First-principles data

fcc Ir Σ5 (001) twist grain boundary containing Mg, 1 solute atom per 0.74 nm² by RPBE (remark: the same calculation in r2SCAN missed its lab check) → segregation energy from a substitutional site in bulk Ir (negative if bound) (most stable site) -0.53 eV